DFT results

With BEEF-vdW, we obtain for neutral antisite silver on the iridium sublattice in ZnAgIrLa2 (#2) (30-atom host supercell, chemical potentials taken from the elemental phases) (remark: doubtful: it includes the strain energy of another functional's geometry) a formation energy E_f of 1.4 eV. Calculations on a neutral sodium vacancy (site 1 of 2) in MoNa3Cl6 (#163) (40-atom host supercell, chemical potentials taken from the elemental phases) with HSE06 (remark: doubtful: it includes the strain energy of another functional's geometry) yield a formation energy E_f of 3.7 eV. With BEEF-vdW, we obtain for neutral antisite vanadium on the silicon sublattice (site 6 of 6) in NiCo3V2Si6 (#160) (36-atom host supercell, chemical potentials taken from the elemental phases) (remark: doubtful: it includes the strain energy of another functional's geometry) a formation energy E_f of 1.9 eV. Calculations on neutral antisite scandium on the selenium sublattice (next to 1 Ca and 5 Sc) in ScCaSe2 (#129) (32-atom host supercell, chemical potentials taken from the elemental phases) with r2SCAN yield a formation energy E_f of 6.9 eV. Calculations on neutral interstitial zinc in Zn7Pt4Ba3 (#2) (28-atom host supercell, chemical potentials taken from the elemental phases) with BEEF-vdW (remark: doubtful: it includes the strain energy of another functional's geometry) yield a formation energy E_f of 0.6 eV. Calculations on neutral antisite hafnium on the copper sublattice in InCuNiHf (#164) (32-atom host supercell, chemical potentials taken from the elemental phases) with r2SCAN+rVV10 yield a formation energy E_f of 2.2 eV. With BEEF-vdW, we obtain for neutral antisite zinc on the copper sublattice in SnZnCu2Se2Te2 (#42) (32-atom host supercell, chemical potentials taken from the elemental phases) (remark: doubtful: it includes the strain energy of another functional's geometry) a formation energy E_f of -0.2 eV. Calculations on neutral oxygen in an interstitial position in In2PtY6 (#189) (27-atom host supercell, chemical potentials taken from the elemental phases) with PBEsol yield a formation energy E_f of -5.7 eV. With LDA, we obtain for a neutral In vacancy (site 1 of 5) in In5GaAs6 (P3m1) (36-atom cell, from the pure elements) (remark: doubtful: it includes the strain energy of another functional's geometry) a formation energy E_f of 3.4 eV. With TM, we obtain for a neutral Au-on-As antisite (site 1 of 2) in Sr8AuAs5 (I-4) (28-atom cell, from the pure elements) (remark: doubtful: it includes the strain energy of another functional's geometry) a formation energy E_f of 2.4 eV. With r2SCAN, we obtain for neutral antisite titanium on the ruthenium sublattice (next to 8 Ti) in Al2IrRu3Ti2 (#123) (32-atom host supercell, chemical potentials taken from the elemental phases) a formation energy E_f of 2.1 eV. Calculations on neutral antisite gallium on the arsenic sublattice (site 1 of 3) in Al5GaAs4Sb2 (#3) (24-atom host supercell, chemical potentials taken from the elemental phases) with HSE06 (remark: doubtful: it includes the strain energy of another functional's geometry) yield a formation energy E_f of 2.7 eV. Calculations on neutral antisite selenium on the sulfur sublattice (site 1 of 2) in PtY8Se3S4 (#166) (64-atom host supercell, chemical potentials taken from the elemental phases) with PBEsol yield a formation energy E_f of 0.4 eV. With rMS-RPBEl, we obtain for neutral carbon in an interstitial position in Pd2BaP (#141) (32-atom host supercell, chemical potentials taken from the elemental phases) (remark: doubtful: it includes the strain energy of another functional's geometry) a formation energy E_f of 2.2 eV. Calculations on a neutral nitrogen vacancy (next to 3 Mo, 1 Ta and 2 W) in Mo2WTaN4 (#5) (24-atom host supercell, chemical potentials taken from the elemental phases) with PET-OMat-S (machine-learned potential) yield a formation energy E_f of 1.1 eV. Calculations on a neutral Ba interstitial in BaVSnF6 (P1) (27-atom cell, from the pure elements) with r2SCAN (remark: doubtful: it includes the strain energy of another functional's geometry) yield a formation energy E_f of -0.1 eV. With r2SCAN+D3(BJ), we obtain for neutral interstitial antimony in In2PSb (#156) (36-atom host supercell, chemical potentials taken from the elemental phases) (remark: doubtful: it includes the strain energy of another functional's geometry) a formation energy E_f of 2.2 eV. Calculations on a neutral nitrogen vacancy in ZrHfCN (#119) (32-atom host supercell, chemical potentials taken from the elemental phases) with PBEsol yield a formation energy E_f of 3.7 eV. Calculations on a neutral La-on-Al antisite in Ca2LaAlN (P4/mmm) (30-atom cell, from the pure elements) with r2SCAN+rVV10 yield a formation energy E_f of 2.4 eV. With r2SCAN+rVV10, we obtain for a neutral lead vacancy in PbRbAs (#186) (24-atom host supercell, chemical potentials taken from the elemental phases) (remark: doubtful) a formation energy E_f of 2.5 eV. With N12, we obtain for a neutral Au vacancy (site 2 of 2) in AuTlSb (Pna21) (24-atom cell, from the pure elements) (remark: doubtful: it includes the strain energy of another functional's geometry) a formation energy E_f of 0.4 eV. With SOGGA, we obtain for a neutral titanium vacancy (site 6 of 7) in VTi7C2N6 (#1) (32-atom host supercell, chemical potentials taken from the elemental phases) (remark: doubtful: it includes the strain energy of another functional's geometry) a formation energy E_f of 5.8 eV. Calculations on neutral antisite silicon on the zirconium sublattice in Ru2ZrSi2 (#139) (25-atom host supercell, chemical potentials taken from the elemental phases) with r2SCAN+D3(BJ)-ATM (remark: doubtful: it includes the strain energy of another functional's geometry) yield a formation energy E_f of 4.0 eV. With PBEsol, we obtain for neutral antisite arsenic on the zirconium sublattice (14-fold site) in RhZr6As2 (#157) (27-atom host supercell, chemical potentials taken from the elemental phases) a formation energy E_f of 0.1 eV. With r2SCAN+rVV10, we obtain for a neutral hydrogen vacancy (site 2 of 3) in MnC6N6H8O2 (#12) (46-atom host supercell, chemical potentials taken from the elemental phases) a formation energy E_f of 1.3 eV. With r2SCAN, we obtain for a neutral Ag-on-Al antisite in Ag2Zn5Al (I4/mmm) (32-atom cell, from the pure elements) a formation energy E_f of -0.4 eV. With PET-MAD-S 1.6 (machine-learned potential), we obtain for neutral nitrogen in an interstitial position in Hf2Te3 (#148) (30-site supercell, μ_Te at the Te-rich limit) a formation energy E_f of -1.1 eV. Calculations on a neutral silicon vacancy (site 2 of 4) in MoZrSi4C6 (#25) (48-atom host supercell, chemical potentials taken from the elemental phases) with HSE06 (remark: doubtful: it includes the strain energy of another functional's geometry) yield a formation energy E_f of 6.1 eV. With HSE06, we obtain for neutral hydrogen in an interstitial position in La8GeSe7 (#139) (32-atom host supercell, chemical potentials taken from the elemental phases) (remark: doubtful: it includes the strain energy of another functional's geometry) a formation energy E_f of -0.1 eV. With SevenNet-l3i5 (machine-learned potential), we obtain for a neutral Cl vacancy in Rb2GeClBr3 (Immm) (35-atom cell, from the pure elements) a formation energy E_f of 1.9 eV. With HSE06, we obtain for a neutral Sn vacancy in Rb2ThSnS4 (P2/m) (32-atom cell, from the pure elements) (remark: doubtful: it includes the strain energy of another functional's geometry) a formation energy E_f of 1.7 eV. With HSE06, we obtain for a neutral Ta vacancy (site 1 of 2) in Ta2MoAlN2 (P4/nmm) (48-atom cell, from the pure elements) (remark: doubtful: it includes the strain energy of another functional's geometry) a formation energy E_f of 2.9 eV.